r2SCAN meta-GGA gives Y2SCl4 (C2/c) a conduction-band effective mass of 1.70 m_0.

r2SCAN meta-GGA predicts that Sc4PtIn3 (P4/mmm) has a ρ × λ (worst axis) of 30.5 ×10⁻¹⁶ Ω m².

r2SCAN meta-GGA gives V13Al3 (Amm2) a d ln M/d ln V of 2.45 and a bulk modulus of 144 GPa.

r2SCAN meta-GGA gives Yb2Tl (Pnma) an Yb 5d projected DOS at the Fermi level (states/eV per Yb atom) of 0.54, an Yb 4f projected DOS at the Fermi level (states/eV per Yb atom) of 1.18, a Tl 6s projected DOS at the Fermi level (states/eV per Tl atom) of 0.009 and a Tl 6p projected DOS at the Fermi level (states/eV per Tl atom) of 0.77.

r2SCAN meta-GGA predicts that NaSrBiO3 (P21/m) has a distance to the convex hull of 53 meV atom⁻¹, an E_coh of 4.23 eV/atom, a density of 6.26 g/cm^3 and a formation energy per atom including spin-orbit coupling of -1.880 eV/atom.

r2SCAN meta-GGA predicts that Na3Tl2RuO6 (C2/m) has a plasma frequency of 1.45 eV, a root-mean-square Fermi velocity of 2.09 ×10⁵ m/s, a product of electrical resistivity ρ and carrier mean free path λ of 64.4 ×10⁻¹⁶ Ω m², a lowest plasma frequency ωp of 0.69 eV, a maximum plasma frequency of 1.76 eV and a resistivity × MFP along the best axis of 44.7 ×10⁻¹⁶ Ω m².

r²SCAN+rVV10 predicts that 1T-HfSe2 (P-3m1) has a conduction-band effective mass of 0.52 m_0.

r2SCAN meta-GGA predicts that SrBe2AsP (I4mm) has a hole effective mass in the ab plane of 0.27 m_0 and an effective mass of holes in the c direction of 1.7 m_0.

HSE06 hybrid DFT gives LiCeSbO (P4/nmm) a largest absolute integrated magnetization in any Ce atomic sphere of 0.82 μ_B.

r2SCAN meta-GGA gives Ag2Sn (C2/m) a width of the hyperbolic region of 0.00 eV and an average interband ε₂ between 800 and 2500 nm of 50.

r²SCAN shifted to the HSE06 gap predicts that SrAuF6 (C2/m) has a long-wavelength limit of the optical refractive index n∞ of 1.84, an ε∞ of 3.37, a real part of the complex refractive index at 589 nm of 2.06, a double refraction at long wavelengths of 0.283, a birefringence value (Δn) at λ = 589 nm of 0.614 and an optical absorption edge at 1 μm⁻¹ (direct transitions only) of 2.31 eV.

r2SCAN meta-GGA gives Ni3ZnB2 (C2/m) a formation energy from the elements of -0.29 eV/atom.

r²SCAN+rVV10 predicts that Tl2ZnSnTe4 (I-42m) has a shortest Zn–Te distance of 2.70 Å, a shortest Sn–Te distance of 2.78 Å and a nearest-neighbour spacing d(Tl–Tl) of 3.49 Å.

r2SCAN meta-GGA predicts that Mg2HfZr2 (I4/mmm) has a shear modulus μ of 40.8 GPa, a Young's modulus of 102 GPa, a Poisson's ratio of 0.25, a density of 5.99 g/cm^3, a bulk modulus of 67.4 GPa and an AU of 2.0.

r2SCAN meta-GGA predicts that Ho6NpO12 (R-3) (remark: 4f levels left out) has a calculated smallest direct gap of 2.24 eV and a calculated band gap including spin-orbit coupling of 1.89 eV.

r²SCAN+rVV10 gives Rb2TcI2Br4 (C2/m) an average technetium spin moment with its induced spin polarisation included of 3 μ_B.

HSE06 hybrid DFT predicts that Rb2FeCrF6 (I4/mmm) has a calculated band gap of 4.12 eV.

r²SCAN+U gives Na10Co4O9 (P-1) a stiffness matrix element C44 of 24.0 GPa, a stiffness matrix element C55 of 26.3 GPa, a stiffness matrix element C66 of 23.1 GPa, a stiffness matrix element C14 of -1.6 GPa, a stiffness matrix element C15 of -3.3 GPa and a stiffness matrix element C16 of 2.5 GPa.

r2SCAN meta-GGA predicts that Ca2PtSnO6 (P21/c) has an average Bader charge of Ca of 1.60 e, an average Bader charge of Pt of 1.62 e, an average Bader charge of Sn of 2.55 e and an average Bader charge of O of -1.23 e.

r2SCAN meta-GGA gives Mn2Sb3Te (Pm) a DOS at EF with SOC of 0.39 per eV per atom.

r2SCAN meta-GGA gives Sr2Pt4Ga3Ge (P-4m2) a ρ × λ (worst axis) of 37.7 ×10⁻¹⁶ Ω m².

r²SCAN+rVV10 gives CsTc3Se4Br2 (P21/c) a volume per atom of 27.3 Å^3/atom.

r2SCAN meta-GGA gives YIr2Ga3 (Cmcm) an Y 4d projected DOS at the Fermi level (states/eV per Y atom) of 0.40, an Ir 5d projected DOS at the Fermi level (states/eV per Ir atom) of 0.38, a Ga 4s projected DOS at the Fermi level (states/eV per Ga atom) of 0.032 and a Ga 4p projected DOS at the Fermi level (states/eV per Ga atom) of 0.20.

r2SCAN meta-GGA gives AgTeO4 (Pca21) an average Bader charge of Ag of 1.12 e, an average Bader charge of Te of 3.43 e and an average Bader charge of O of -1.14 e.